First-principles data

rev-vdW-DF2 run on the reaction CH2NCHCH* → CHCHN* + CH2* on Al-terminated Ni2Al3(10-11) finished: TS N···C distance (bond cleavage) = 2.11 angstrom, magnitude of the imaginary vibrational wavenumber at the saddle point, slab kept rigid = 404 cm⁻¹, transition-state net Bader charge of the adsorbate = -2.88 e, ZPE correction to the forward barrier = -0.13 eV